Simulation summary

formula; space group; functional; remark; formation energy from the elements [eV atom⁻¹]
trigonal Pt3Ti2S3Se7; P3m1; TM; doubtful: it includes the strain energy of another functional's geometry; -0.70
hexagonal SnAl2N; P6_3/mmc; DFT-r2SCAN; -; -0.17
hexagonal Ga3RuY3Ge2; P-62m; DFT-PBEsol; -; -0.79
BaSrSn2Br12; R-3m; DFT-r2SCAN; doubtful: it includes the strain energy of another functional's geometry; -1.47
monoclinic VNbZnO6; Cm; DFT-r2SCAN; -; -2.49
monoclinic ordered Hf0.5Zr0.5O2; P2_1/c; DFT (LDA); doubtful: it includes the strain energy of another functional's geometry; -3.84
tetragonal Cu2Pt3Fe; P4/mmm; DFT-HSE06; -; -0.35
trigonal WZrCaO6; P312; BEEF-vdW; -; -2.89
cubic TiCuCaH6; F-43m; DFT-PBEsol; -; -0.04
orthorhombic Al5IrPdSr; Imm2; r2SCAN+rVV10; -; -0.68
rhombohedral AlGa2Ni4Gd; R-3m; SevenNet-0 (machine-learned potential); -; -0.52
trigonal Ga6TeSe2S3; P3m1; rev-vdW-DF2; -; -0.57
rhombohedral Zn6HgTe7; R3m; WC; doubtful: it includes the strain energy of another functional's geometry; -0.23
monoclinic Bi3La6PS2; C2/m; DFT-HSE06; -; -1.70
cubic AlPtNiTi; F-43m; rev-vdW-DF2; doubtful: it includes the strain energy of another functional's geometry; -0.81
orthorhombic PdK2Se2; Immm; AM05; doubtful: it includes the strain energy of another functional's geometry; -0.94